Relaxed structures from a DFT study of these cases:
- MoOCl4 adsorbed on a full inhibitor layer of 3-hexyne (bound by hexyne → C6H9* + ½ H2; 2.8 per nm²) on bare TiN(100)
- MoOCl4 adsorbed on a full inhibitor layer of 3-hexyne (bound by hexyne → C6H9* + ½ H2; 2.8 per nm²), less one molecule per cell, on bare TiN(100)
- the reaction MoOCl4 → MoOCl3* + Cl* at a full inhibitor layer of 3-hexyne (bound by hexyne → C6H9* + ½ H2; 2.8 per nm²), less one molecule per cell, on bare TiN(100)

They can include metastable forms and reference structures, such as a clean host or a free molecule. Learned potentials proposed many of the starting structures, and made any amorphous part.

A slab (C30Cl4H45MoN80OTi80), relaxed in r2SCAN+rVV10 with the first 80 atoms held:
241
Lattice="13.3585 0 0 0 13.3585 0 0 0 27.5" pbc="T T F"
N 0 0 6
N 6.679 0 6
Ti 4.676 0.668 6
Ti 11.355 0.668 6
N 2.672 1.336 6
N 9.351 1.336 6
Ti 0.668 2.004 6
Ti 7.347 2.004 6
N 5.343 2.672 6
N 12.023 2.672 6
Ti 3.34 3.34 6
Ti 10.019 3.34 6
N 1.336 4.008 6
N 8.015 4.008 6
Ti 6.011 4.676 6
Ti 12.691 4.676 6
N 4.008 5.343 6
N 10.687 5.343 6
Ti 2.004 6.011 6
Ti 8.683 6.011 6
N 0 6.679 6
N 6.679 6.679 6
Ti 4.676 7.347 6
Ti 11.355 7.347 6
N 2.672 8.015 6
N 9.351 8.015 6
Ti 0.668 8.683 6
Ti 7.347 8.683 6
N 5.343 9.351 6
N 12.023 9.351 6
Ti 3.34 10.019 6
Ti 10.019 10.019 6
N 1.336 10.687 6
N 8.015 10.687 6
Ti 6.011 11.355 6
Ti 12.691 11.355 6
N 4.008 12.023 6
N 10.687 12.023 6
Ti 2.004 12.691 6
Ti 8.683 12.691 6
Ti 0 0 8.112
Ti 6.679 0 8.112
N 4.676 0.668 8.112
N 11.355 0.668 8.112
Ti 2.672 1.336 8.112
Ti 9.351 1.336 8.112
N 0.668 2.004 8.112
N 7.347 2.004 8.112
Ti 5.343 2.672 8.112
Ti 12.023 2.672 8.112
N 3.34 3.34 8.112
N 10.019 3.34 8.112
Ti 1.336 4.008 8.112
Ti 8.015 4.008 8.112
N 6.011 4.676 8.112
N 12.691 4.676 8.112
Ti 4.008 5.343 8.112
Ti 10.687 5.343 8.112
N 2.004 6.011 8.112
N 8.683 6.011 8.112
Ti 0 6.679 8.112
Ti 6.679 6.679 8.112
N 4.676 7.347 8.112
N 11.355 7.347 8.112
Ti 2.672 8.015 8.112
Ti 9.351 8.015 8.112
N 0.668 8.683 8.112
N 7.347 8.683 8.112
Ti 5.343 9.351 8.112
Ti 12.023 9.351 8.112
N 3.34 10.019 8.112
N 10.019 10.019 8.112
Ti 1.336 10.687 8.112
Ti 8.015 10.687 8.112
N 6.011 11.355 8.112
N 12.691 11.355 8.112
Ti 4.008 12.023 8.112
Ti 10.687 12.023 8.112
N 2.004 12.691 8.112
N 8.683 12.691 8.112
Ti 4.706 0.65 10.223
N 2.672 1.335 10.239
Ti 0.632 1.972 10.237
Ti 7.358 1.979 10.214
N 5.347 2.676 10.23
Ti 10.059 3.337 10.239
Ti 3.34 3.355 10.22
N 1.334 4.007 10.247
N 8.021 4.007 10.233
Ti 5.99 4.708 10.211
Ti 12.672 4.669 10.212
N 4.003 5.347 10.248
N 10.685 5.345 10.249
Ti 2.038 6.034 10.237
Ti 8.692 6.02 10.24
N 0.006 6.68 10.231
Ti 4.677 7.349 10.249
Ti 11.348 7.339 10.232
Ti 0.669 8.699 10.201
Ti 7.312 8.683 10.246
N 12.013 9.352 10.238
Ti 3.377 9.989 10.232
Ti 10.008 10.039 10.243
N 1.342 10.686 10.246
Ti 6.037 11.362 10.249
Ti 12.669 11.377 10.224
N 4.009 12.017 10.246
Ti 1.98 12.687 10.213
Ti 11.364 0.661 10.26
N 9.363 1.334 10.268
N 12.031 2.662 10.266
N 6.682 6.68 10.256
N 2.671 8.022 10.258
N 9.344 8.024 10.252
N 5.345 9.353 10.265
N 8.016 10.681 10.259
N 10.672 12.031 10.274
Ti 8.669 12.691 10.251
N 6.685 13.357 10.255
N 13.354 13.352 10.275
Ti 2.66 1.334 12.22
Ti 5.342 2.673 12.214
Ti 1.344 4.017 12.234
Ti 8.018 4.025 12.209
Ti 0.001 6.687 12.227
N 0.645 8.68 12.227
N 12.669 11.32 12.237
Ti 4.033 12.03 12.244
N 4.669 0.677 12.349
Ti 9.341 1.355 12.34
N 0.698 1.985 12.347
N 7.348 2.055 12.261
N 3.33 3.318 12.348
N 10.009 3.336 12.326
N 6.026 4.645 12.278
N 12.718 4.707 12.259
N 11.358 7.343 12.349
Ti 9.357 8.007 12.256
N 7.346 8.652 12.314
Ti 12.044 9.369 12.335
N 3.354 10.036 12.33
N 10.012 10.011 12.318
Ti 1.367 10.689 12.265
N 2.032 12.686 12.309
N 8.662 12.694 12.342
N 11.371 0.679 12.362
Ti 12.076 2.674 12.419
Ti 3.991 5.332 12.394
Ti 10.7 5.317 12.389
N 1.997 6.011 12.373
N 8.687 6.005 12.372
Ti 6.655 6.649 12.384
N 4.658 7.365 12.355
Ti 2.646 8.051 12.409
Ti 7.964 10.68 12.373
N 6.003 11.387 12.35
Ti 6.683 0.028 12.494
Ti 5.326 9.33 12.489
Ti 10.648 12.021 12.463
Ti 0.007 13.275 12.556
O 0.12 12.576 14.309
H 0.311 7.247 14.446
C 6.752 0.615 14.605
H 9.141 2.766 14.639
C 12.581 3.064 14.632
C 4.125 5.096 14.641
C 2.111 8.491 14.595
C 10.824 5.008 14.717
C 6.453 6.293 14.729
H 8.623 8.283 14.678
C 5.537 9.376 14.747
Cl 12.264 9.449 14.729
C 7.918 1.119 14.849
C 11.711 3.964 14.753
H 7.671 4.493 14.837
H 9.795 4.669 14.81
C 5.203 5.738 14.773
H 3.163 8.252 14.764
H 9.949 9.494 14.814
C 6.667 9.974 14.787
C 7.959 10.333 14.783
H 4.397 11.51 14.789
Cl 10.591 12.131 14.775
H 4.715 1.208 14.899
H 6.511 7.357 14.949
C 1.842 9.845 14.943
H 8.24 11.359 15.018
C 9.056 1.766 15.067
H 1.089 2.188 15.113
H 1.734 6.455 15.136
C 1.195 7.397 15.091
C 8.944 9.236 15.128
H 2.139 4.496 15.173
H 8.513 6.01 15.229
H 10.605 7.125 15.184
C 2.373 11.038 15.208
H 3.333 12.891 15.184
C 7.574 5.473 15.326
C 3.575 11.857 15.436
C 5.601 0.999 15.513
C 0.078 2.26 15.536
H 3.388 3.324 15.476
C 3.168 4.398 15.543
H 13.094 1.224 15.561
C 11.125 6.242 15.553
H 12.187 6.471 15.554
Mo 0.447 11.253 15.573
H 11.031 1.285 15.827
H 6.023 3.095 15.918
H 4.576 7.821 15.853
C 4.926 8.84 16.033
H 5.343 0.121 16.098
H 0.767 7.618 16.073
C 10.02 1.462 16.182
H 8.98 9.055 16.208
H 4.032 9.406 16.285
H 7.414 5.259 16.388
C 5.858 2.162 16.463
H 10.825 6.088 16.595
H 9.701 0.588 16.745
H 10.047 2.326 16.855
C 0.119 2.849 16.942
H 0.383 3.909 16.908
C 4.051 11.791 16.913
C 3.264 4.862 16.993
H 6.712 8.13 17.042
H 5.108 11.532 16.959
H 6.739 1.978 17.081
H 5.003 2.306 17.128
H 2.981 5.913 17.085
Cl 1.131 12.971 17.057
C 5.879 8.812 17.225
H 12.498 2.765 17.416
H 4.29 4.759 17.35
H 6.301 9.797 17.432
H 3.89 12.744 17.411
H 3.488 11.049 17.477
H 0.842 2.32 17.563
H 2.612 4.273 17.64
Cl 13.185 10.16 17.571
H 5.355 8.472 18.12

A slab (C30Cl4H45MoN80OTi80), relaxed in r2SCAN+rVV10 with the first 80 atoms held:
241
Lattice="13.3585 0 0 0 13.3585 0 0 0 27.5" pbc="T T F"
N 0 0 6
N 6.679 0 6
Ti 4.676 0.668 6
Ti 11.355 0.668 6
N 2.672 1.336 6
N 9.351 1.336 6
Ti 0.668 2.004 6
Ti 7.347 2.004 6
N 5.343 2.672 6
N 12.023 2.672 6
Ti 3.34 3.34 6
Ti 10.019 3.34 6
N 1.336 4.008 6
N 8.015 4.008 6
Ti 6.011 4.676 6
Ti 12.691 4.676 6
N 4.008 5.343 6
N 10.687 5.343 6
Ti 2.004 6.011 6
Ti 8.683 6.011 6
N 0 6.679 6
N 6.679 6.679 6
Ti 4.676 7.347 6
Ti 11.355 7.347 6
N 2.672 8.015 6
N 9.351 8.015 6
Ti 0.668 8.683 6
Ti 7.347 8.683 6
N 5.343 9.351 6
N 12.023 9.351 6
Ti 3.34 10.019 6
Ti 10.019 10.019 6
N 1.336 10.687 6
N 8.015 10.687 6
Ti 6.011 11.355 6
Ti 12.691 11.355 6
N 4.008 12.023 6
N 10.687 12.023 6
Ti 2.004 12.691 6
Ti 8.683 12.691 6
Ti 0 0 8.112
Ti 6.679 0 8.112
N 4.676 0.668 8.112
N 11.355 0.668 8.112
Ti 2.672 1.336 8.112
Ti 9.351 1.336 8.112
N 0.668 2.004 8.112
N 7.347 2.004 8.112
Ti 5.343 2.672 8.112
Ti 12.023 2.672 8.112
N 3.34 3.34 8.112
N 10.019 3.34 8.112
Ti 1.336 4.008 8.112
Ti 8.015 4.008 8.112
N 6.011 4.676 8.112
N 12.691 4.676 8.112
Ti 4.008 5.343 8.112
Ti 10.687 5.343 8.112
N 2.004 6.011 8.112
N 8.683 6.011 8.112
Ti 0 6.679 8.112
Ti 6.679 6.679 8.112
N 4.676 7.347 8.112
N 11.355 7.347 8.112
Ti 2.672 8.015 8.112
Ti 9.351 8.015 8.112
N 0.668 8.683 8.112
N 7.347 8.683 8.112
Ti 5.343 9.351 8.112
Ti 12.023 9.351 8.112
N 3.34 10.019 8.112
N 10.019 10.019 8.112
Ti 1.336 10.687 8.112
Ti 8.015 10.687 8.112
N 6.011 11.355 8.112
N 12.691 11.355 8.112
Ti 4.008 12.023 8.112
Ti 10.687 12.023 8.112
N 2.004 12.691 8.112
N 8.683 12.691 8.112
N 13.352 0.002 10.241
Ti 4.706 0.658 10.222
Ti 11.336 0.692 10.24
N 2.675 1.334 10.236
Ti 0.648 2.007 10.221
Ti 7.366 1.979 10.227
N 5.351 2.676 10.239
Ti 10.049 3.342 10.24
Ti 3.347 3.359 10.217
N 1.334 4.016 10.24
N 8.017 4.008 10.244
Ti 5.991 4.707 10.22
Ti 12.665 4.669 10.22
N 4.003 5.352 10.249
Ti 2.031 6.029 10.243
Ti 8.691 6.021 10.25
N 0.004 6.681 10.244
Ti 11.348 7.326 10.242
Ti 0.688 8.706 10.209
Ti 7.316 8.671 10.244
N 12.015 9.349 10.244
Ti 3.349 9.997 10.242
Ti 9.988 10.021 10.235
N 1.346 10.689 10.238
Ti 6.035 11.35 10.248
Ti 12.708 11.352 10.22
N 4.015 12.017 10.247
N 10.684 12.026 10.25
Ti 1.999 12.666 10.213
Ti 8.656 12.695 10.232
N 6.678 13.355 10.248
N 9.354 1.335 10.252
N 12.028 2.67 10.257
N 10.681 5.342 10.259
N 6.678 6.678 10.261
Ti 4.676 7.356 10.255
N 2.671 8.016 10.261
N 9.344 8.016 10.251
N 5.34 9.355 10.261
N 8.013 10.677 10.252
Ti 2.673 1.338 12.215
Ti 5.344 2.669 12.227
Ti 1.339 4.009 12.228
Ti 8.018 4.018 12.227
Ti 13.347 6.686 12.25
Ti 12.02 9.369 12.236
Ti 4.011 12.028 12.242
Ti 10.691 12.026 12.246
Ti 0.005 13.352 12.233
N 0.694 1.994 12.336
N 7.342 2.035 12.308
N 3.332 3.324 12.349
N 9.998 3.319 12.323
N 6.021 4.65 12.297
N 12.715 4.698 12.293
Ti 9.359 8.002 12.272
N 0.63 8.689 12.257
N 7.343 8.653 12.298
N 3.361 10.027 12.323
N 10.032 10.021 12.335
N 6.008 11.385 12.323
N 2.008 12.703 12.337
N 8.694 12.666 12.315
Ti 6.678 0.012 12.441
N 4.666 0.675 12.369
N 11.367 0.666 12.355
Ti 9.337 1.327 12.367
Ti 12.053 2.672 12.395
Ti 3.994 5.33 12.394
Ti 10.706 5.317 12.423
N 1.994 6.006 12.352
N 8.682 6.001 12.38
Ti 6.636 6.659 12.399
N 4.657 7.377 12.364
N 11.357 7.352 12.391
Ti 2.643 8.03 12.39
Ti 1.338 10.698 12.385
Ti 8.007 10.675 12.356
N 12.686 11.361 12.359
Ti 5.331 9.368 12.496
H 8.619 8.091 14.53
C 6.83 0.22 14.642
C 4.049 5.2 14.645
H 13.253 7.618 14.586
C 1.46 10.666 14.601
C 12.512 2.868 14.703
H 9.725 4.484 14.733
C 10.76 4.826 14.692
H 0.975 6.186 14.727
C 1.999 8.109 14.699
H 10.067 9.153 14.73
C 5.606 9.623 14.698
C 8.011 0.673 14.802
C 9.31 1.049 14.794
C 11.636 3.756 14.769
C 5.137 5.817 14.803
C 6.397 6.352 14.777
C 1.773 9.455 14.775
C 6.83 10.003 14.757
C 8.16 10.189 14.756
H 10.159 12.407 14.834
H 2.964 12.993 14.81
H 11.352 0.358 14.866
H 2.121 4.306 14.942
H 7.49 4.477 14.893
H 0.472 12.523 14.858
H 9.535 2.097 15.001
C 0.817 7.223 15.038
H 6.467 7.408 15.042
H 2.966 7.743 15.039
C 9.033 8.983 15.028
H 8.546 11.168 15.034
H 1.046 2.016 15.091
H 3.854 2.514 15.112
C 10.371 0.055 15.221
H 8.467 5.934 15.194
H 10.689 6.938 15.273
H 4.905 0.558 15.437
C 7.495 5.477 15.353
C 1.185 11.886 15.4
H 13.068 0.977 15.501
C 0.04 2.019 15.531
C 3.053 4.489 15.496
H 5.423 12.256 15.495
C 11.037 5.977 15.653
O 11.797 10.312 15.731
C 2.447 12.672 15.721
C 5.77 13.282 15.655
H 12.101 6.072 15.856
H 4.529 8.283 15.94
H 3.874 9.892 15.924
C 3.619 3.152 15.971
C 4.817 9.339 15.956
H 0.609 7.218 16.114
H 9.054 8.733 16.094
H 2.205 0.202 16.308
H 0.702 11.615 16.336
H 3.139 12.064 16.305
H 10.415 13.305 16.307
H 2.776 5.107 16.357
H 7.374 5.318 16.43
H 4.541 3.301 16.536
H 2.905 2.625 16.605
H 10.548 5.81 16.616
C 0.086 2.478 16.987
C 6.216 0.119 17.099
H 0.433 3.511 17.058
C 5.568 9.628 17.249
H 6.525 1.153 17.269
H 6.474 9.021 17.325
H 5.877 10.674 17.304
H 7.068 12.836 17.333
H 12.45 2.422 17.431
Mo 11.733 10.315 17.402
H 0.747 1.839 17.575
Cl 9.539 11.031 17.849
H 5.408 13.244 17.795
Cl 0.531 9.591 17.994
Cl 11.021 8.222 18.119
H 4.939 9.413 18.115
Cl 12.389 12.436 18.148

A slab (C30Cl4H45MoN80OTi80), relaxed in r2SCAN+rVV10 with the first 80 atoms held:
241
Lattice="13.3585 0 0 0 13.3585 0 0 0 27.5" pbc="T T F"
N 0 0 6
N 6.679 0 6
Ti 4.676 0.668 6
Ti 11.355 0.668 6
N 2.672 1.336 6
N 9.351 1.336 6
Ti 0.668 2.004 6
Ti 7.347 2.004 6
N 5.343 2.672 6
N 12.023 2.672 6
Ti 3.34 3.34 6
Ti 10.019 3.34 6
N 1.336 4.008 6
N 8.015 4.008 6
Ti 6.011 4.676 6
Ti 12.691 4.676 6
N 4.008 5.343 6
N 10.687 5.343 6
Ti 2.004 6.011 6
Ti 8.683 6.011 6
N 0 6.679 6
N 6.679 6.679 6
Ti 4.676 7.347 6
Ti 11.355 7.347 6
N 2.672 8.015 6
N 9.351 8.015 6
Ti 0.668 8.683 6
Ti 7.347 8.683 6
N 5.343 9.351 6
N 12.023 9.351 6
Ti 3.34 10.019 6
Ti 10.019 10.019 6
N 1.336 10.687 6
N 8.015 10.687 6
Ti 6.011 11.355 6
Ti 12.691 11.355 6
N 4.008 12.023 6
N 10.687 12.023 6
Ti 2.004 12.691 6
Ti 8.683 12.691 6
Ti 0 0 8.112
Ti 6.679 0 8.112
N 4.676 0.668 8.112
N 11.355 0.668 8.112
Ti 2.672 1.336 8.112
Ti 9.351 1.336 8.112
N 0.668 2.004 8.112
N 7.347 2.004 8.112
Ti 5.343 2.672 8.112
Ti 12.023 2.672 8.112
N 3.34 3.34 8.112
N 10.019 3.34 8.112
Ti 1.336 4.008 8.112
Ti 8.015 4.008 8.112
N 6.011 4.676 8.112
N 12.691 4.676 8.112
Ti 4.008 5.343 8.112
Ti 10.687 5.343 8.112
N 2.004 6.011 8.112
N 8.683 6.011 8.112
Ti 0 6.679 8.112
Ti 6.679 6.679 8.112
N 4.676 7.347 8.112
N 11.355 7.347 8.112
Ti 2.672 8.015 8.112
Ti 9.351 8.015 8.112
N 0.668 8.683 8.112
N 7.347 8.683 8.112
Ti 5.343 9.351 8.112
Ti 12.023 9.351 8.112
N 3.34 10.019 8.112
N 10.019 10.019 8.112
Ti 1.336 10.687 8.112
Ti 8.015 10.687 8.112
N 6.011 11.355 8.112
N 12.691 11.355 8.112
Ti 4.008 12.023 8.112
Ti 10.687 12.023 8.112
N 2.004 12.691 8.112
N 8.683 12.691 8.112
N 13.352 0.001 10.241
Ti 4.704 0.658 10.221
Ti 11.338 0.693 10.243
N 2.674 1.333 10.237
Ti 0.647 2.006 10.221
Ti 7.366 1.981 10.229
N 5.352 2.676 10.24
Ti 10.05 3.343 10.24
Ti 3.348 3.358 10.218
N 1.335 4.015 10.241
N 8.017 4.008 10.245
Ti 5.992 4.708 10.222
Ti 12.666 4.667 10.221
N 4.005 5.351 10.25
Ti 2.033 6.028 10.241
Ti 8.687 6.02 10.249
N 0.005 6.679 10.242
Ti 11.35 7.324 10.24
Ti 0.689 8.704 10.204
Ti 7.314 8.673 10.247
N 12.015 9.348 10.241
Ti 3.349 9.996 10.243
Ti 9.987 10.022 10.233
N 1.345 10.688 10.238
N 8.013 10.678 10.25
Ti 6.035 11.35 10.245
Ti 12.708 11.353 10.22
N 4.014 12.017 10.246
N 10.684 12.026 10.245
Ti 1.997 12.666 10.217
Ti 8.656 12.696 10.231
N 6.678 13.357 10.246
N 9.354 1.336 10.253
N 12.029 2.669 10.257
N 10.68 5.342 10.259
N 6.678 6.68 10.263
Ti 4.679 7.355 10.255
N 2.673 8.015 10.259
N 9.343 8.016 10.251
N 5.339 9.355 10.262
Ti 2.673 1.335 12.216
Ti 5.344 2.668 12.231
Ti 1.341 4.004 12.228
Ti 8.018 4.016 12.228
N 0.629 8.686 12.242
Ti 12.019 9.36 12.228
Ti 4.008 12.026 12.24
Ti 10.689 12.024 12.238
Ti 0.003 13.354 12.235
N 0.694 1.994 12.338
N 7.345 2.035 12.31
N 9.999 3.319 12.328
N 6.022 4.65 12.302
N 12.715 4.7 12.295
N 2.003 6.002 12.337
Ti 13.348 6.683 12.253
Ti 9.358 8.006 12.263
N 7.347 8.658 12.32
N 3.354 10.03 12.336
N 10.03 10.019 12.34
N 6.008 11.388 12.317
N 8.693 12.67 12.311
Ti 6.678 0.019 12.429
N 4.666 0.672 12.359
N 11.369 0.665 12.365
Ti 9.344 1.324 12.365
Ti 12.053 2.681 12.406
N 3.334 3.321 12.354
Ti 3.996 5.324 12.401
Ti 10.702 5.317 12.411
N 8.68 6.003 12.379
Ti 6.638 6.662 12.411
N 4.658 7.379 12.362
N 11.356 7.352 12.386
Ti 2.647 8.035 12.386
Ti 1.336 10.696 12.383
Ti 8.004 10.68 12.353
N 12.68 11.358 12.354
N 2.008 12.7 12.354
Ti 5.335 9.371 12.493
H 0.986 6.142 14.538
H 13.238 7.564 14.549
C 6.819 0.24 14.638
C 1.312 10.607 14.605
C 12.449 2.918 14.672
C 10.706 4.879 14.727
C 4.054 5.177 14.655
C 1.975 8.077 14.668
H 8.803 8.307 14.657
C 5.584 9.669 14.7
H 10.228 12.359 14.735
C 8.016 0.646 14.811
C 9.326 0.983 14.816
C 11.587 3.826 14.789
H 9.669 4.543 14.764
C 5.123 5.828 14.806
C 6.367 6.404 14.771
C 1.691 9.413 14.764
C 6.798 10.076 14.776
C 8.113 10.35 14.783
H 0.262 12.434 14.802
H 4.428 1.605 14.863
C 0.814 7.143 14.942
H 10.112 9.511 14.876
H 11.369 0.326 15.016
H 9.581 2.028 15.005
H 2.036 4.579 15.002
H 7.507 4.575 15.015
H 6.398 7.474 14.989
H 2.941 7.743 15.042
H 8.408 11.379 14.983
H 10.669 7.029 15.134
C 9.089 9.254 15.146
H 2.715 12.937 15.072
H 13.258 1.017 15.182
H 8.447 6.071 15.213
C 10.369 13.326 15.243
H 5.063 12.589 15.32
H 0.984 2.351 15.381
C 7.487 5.601 15.407
C 0.907 11.785 15.413
C 13.295 2.053 15.532
H 3.253 3.442 15.501
C 3.017 4.513 15.49
C 5.718 0.048 15.64
C 10.985 6.095 15.6
C 4.907 1.331 15.81
H 12.045 6.18 15.82
H 3.783 9.934 15.816
H 4.484 8.35 15.943
C 4.739 9.415 15.924
C 2.11 12.576 15.91
H 0.627 7.02 16.013
H 5.55 2.159 16.116
O 12.133 9.107 16.146
H 9.084 9.04 16.219
H 0.3 11.472 16.265
H 10.323 13.099 16.313
H 1.787 0.078 16.499
H 7.371 5.52 16.493
H 2.737 11.95 16.547
H 4.123 1.204 16.559
H 10.475 6.015 16.564
H 6.136 13.11 16.607
C 2.926 5.041 16.918
H 2.685 6.105 16.935
C 12.93 2.127 17.011
H 11.906 1.786 17.172
C 5.403 9.786 17.243
H 5.665 10.846 17.267
H 13 3.156 17.368
H 3.881 4.904 17.429
H 6.324 9.217 17.395
H 2.153 4.515 17.481
H 0.232 1.502 17.615
Mo 12.328 9.173 17.799
Cl 1.255 9.625 18.091
H 4.732 9.58 18.078
Cl 11.948 11.419 18.331
Cl 12.874 6.999 18.474
Cl 10.207 8.74 18.662

A slab (C30Cl4H45MoN80OTi80), relaxed in r2SCAN+rVV10 with the first 80 atoms held:
241
Lattice="13.3585 0 0 0 13.3585 0 0 0 27.5" pbc="T T F"
N 0 0 6
N 6.679 0 6
Ti 4.676 0.668 6
Ti 11.355 0.668 6
N 2.672 1.336 6
N 9.351 1.336 6
Ti 0.668 2.004 6
Ti 7.347 2.004 6
N 5.343 2.672 6
N 12.023 2.672 6
Ti 3.34 3.34 6
Ti 10.019 3.34 6
N 1.336 4.008 6
N 8.015 4.008 6
Ti 6.011 4.676 6
Ti 12.691 4.676 6
N 4.008 5.343 6
N 10.687 5.343 6
Ti 2.004 6.011 6
Ti 8.683 6.011 6
N 0 6.679 6
N 6.679 6.679 6
Ti 4.676 7.347 6
Ti 11.355 7.347 6
N 2.672 8.015 6
N 9.351 8.015 6
Ti 0.668 8.683 6
Ti 7.347 8.683 6
N 5.343 9.351 6
N 12.023 9.351 6
Ti 3.34 10.019 6
Ti 10.019 10.019 6
N 1.336 10.687 6
N 8.015 10.687 6
Ti 6.011 11.355 6
Ti 12.691 11.355 6
N 4.008 12.023 6
N 10.687 12.023 6
Ti 2.004 12.691 6
Ti 8.683 12.691 6
Ti 0 0 8.112
Ti 6.679 0 8.112
N 4.676 0.668 8.112
N 11.355 0.668 8.112
Ti 2.672 1.336 8.112
Ti 9.351 1.336 8.112
N 0.668 2.004 8.112
N 7.347 2.004 8.112
Ti 5.343 2.672 8.112
Ti 12.023 2.672 8.112
N 3.34 3.34 8.112
N 10.019 3.34 8.112
Ti 1.336 4.008 8.112
Ti 8.015 4.008 8.112
N 6.011 4.676 8.112
N 12.691 4.676 8.112
Ti 4.008 5.343 8.112
Ti 10.687 5.343 8.112
N 2.004 6.011 8.112
N 8.683 6.011 8.112
Ti 0 6.679 8.112
Ti 6.679 6.679 8.112
N 4.676 7.347 8.112
N 11.355 7.347 8.112
Ti 2.672 8.015 8.112
Ti 9.351 8.015 8.112
N 0.668 8.683 8.112
N 7.347 8.683 8.112
Ti 5.343 9.351 8.112
Ti 12.023 9.351 8.112
N 3.34 10.019 8.112
N 10.019 10.019 8.112
Ti 1.336 10.687 8.112
Ti 8.015 10.687 8.112
N 6.011 11.355 8.112
N 12.691 11.355 8.112
Ti 4.008 12.023 8.112
Ti 10.687 12.023 8.112
N 2.004 12.691 8.112
N 8.683 12.691 8.112
N 13.352 0.002 10.242
Ti 4.705 0.658 10.219
Ti 11.336 0.691 10.241
N 2.675 1.335 10.235
Ti 0.647 2.007 10.221
Ti 7.367 1.98 10.225
N 5.351 2.676 10.237
Ti 10.048 3.341 10.24
Ti 3.346 3.361 10.216
N 1.333 4.017 10.24
N 8.017 4.008 10.243
Ti 5.991 4.708 10.219
Ti 12.664 4.67 10.221
N 4.003 5.352 10.249
Ti 2.03 6.03 10.244
N 0.004 6.682 10.245
Ti 11.348 7.327 10.242
Ti 0.688 8.707 10.212
Ti 7.317 8.669 10.243
N 12.015 9.349 10.245
Ti 3.349 9.995 10.24
Ti 9.988 10.02 10.235
N 1.346 10.69 10.244
Ti 6.036 11.347 10.245
Ti 12.709 11.352 10.224
N 4.015 12.017 10.245
N 10.684 12.025 10.25
Ti 1.998 12.666 10.214
Ti 8.658 12.696 10.231
N 6.678 13.354 10.246
N 9.354 1.335 10.253
N 12.028 2.67 10.256
N 10.682 5.341 10.26
Ti 8.693 6.02 10.25
N 6.679 6.677 10.261
Ti 4.675 7.356 10.255
N 2.671 8.016 10.261
N 9.344 8.015 10.251
N 5.34 9.354 10.259
N 8.014 10.677 10.251
Ti 2.675 1.339 12.212
Ti 5.344 2.669 12.224
Ti 1.339 4.009 12.227
Ti 8.019 4.018 12.227
Ti 12.019 9.369 12.239
Ti 4.012 12.026 12.238
Ti 10.691 12.027 12.246
Ti 0.006 13.353 12.234
N 0.695 1.995 12.335
N 7.342 2.034 12.307
N 3.333 3.325 12.349
N 9.997 3.318 12.321
N 6.021 4.649 12.295
N 12.716 4.697 12.296
Ti 13.349 6.688 12.251
Ti 9.358 8 12.273
N 0.629 8.692 12.262
N 7.342 8.651 12.294
N 3.364 10.026 12.317
N 10.033 10.021 12.333
N 6.007 11.382 12.321
N 2.014 12.704 12.333
N 8.693 12.666 12.317
Ti 6.676 0.01 12.421
N 4.665 0.676 12.36
N 11.365 0.665 12.361
Ti 9.33 1.326 12.375
Ti 12.048 2.669 12.389
Ti 3.993 5.332 12.392
Ti 10.708 5.318 12.43
N 1.994 6.008 12.353
N 8.683 6 12.381
Ti 6.636 6.657 12.4
N 4.658 7.376 12.364
N 11.357 7.351 12.392
Ti 2.647 8.034 12.393
Ti 1.334 10.699 12.393
Ti 8.008 10.674 12.353
N 12.687 11.362 12.368
Ti 5.333 9.366 12.496
H 8.592 8.068 14.515
C 6.753 0.204 14.634
C 4.04 5.194 14.649
H 13.275 7.663 14.584
C 1.546 10.734 14.628
C 12.51 2.835 14.707
H 9.736 4.471 14.733
C 10.773 4.808 14.684
H 1.002 6.236 14.731
C 2.021 8.157 14.687
H 10.06 9.108 14.697
C 5.614 9.607 14.701
C 8.167 10.172 14.745
H 1.451 12.843 14.743
C 7.926 0.664 14.808
C 9.221 1.07 14.788
C 11.642 3.728 14.766
C 5.132 5.802 14.804
C 6.397 6.331 14.773
C 1.812 9.511 14.778
C 6.837 9.992 14.752
H 11.28 0.451 14.923
H 2.118 4.278 14.913
H 7.488 4.453 14.867
H 10.137 12.458 14.869
H 9.411 2.125 15
C 0.841 7.274 15.038
H 6.473 7.384 15.047
H 2.988 7.79 15.027
C 9.027 8.954 15.006
H 8.565 11.144 15.029
H 1.056 2.014 15.093
H 3.899 2.519 15.141
H 4.737 0.399 15.244
H 8.464 5.905 15.198
C 10.303 0.115 15.255
C 7.491 5.446 15.343
H 10.632 6.893 15.326
H 13.102 0.913 15.397
C 1.332 11.979 15.409
H 5.41 12.162 15.443
C 0.039 1.961 15.504
C 3.036 4.478 15.485
C 5.64 13.226 15.57
C 11.06 5.947 15.656
O 11.803 10.213 15.709
H 12.13 6.097 15.78
H 0.295 11.992 15.757
H 3.895 9.858 15.949
C 3.61 3.152 15.986
H 4.566 8.255 15.958
C 4.842 9.315 15.969
H 0.635 7.274 16.114
H 9.056 8.704 16.071
H 10.322 0.014 16.343
H 2.733 5.1 16.333
H 3.317 12.105 16.274
H 7.361 5.269 16.416
H 2.881 2.609 16.59
H 4.501 3.324 16.591
H 10.654 5.733 16.648
C 2.276 12.14 16.598
C 5.942 0.175 17.032
C 0.037 2.336 16.985
H 0.352 3.373 17.12
H 2.099 13.1 17.088
H 6.154 1.238 17.164
H 6.518 9.023 17.324
C 5.603 9.616 17.254
H 5.896 10.667 17.305
H 2.109 11.351 17.33
H 12.394 2.226 17.401
Mo 11.704 10.239 17.38
H 6.819 12.976 17.367
H 0.705 1.684 17.55
H 5.099 13.268 17.673
Cl 9.538 11.056 17.791
Cl 0.438 9.412 18.035
Cl 10.871 8.194 18.117
H 4.984 9.394 18.125
Cl 12.441 12.338 18.098
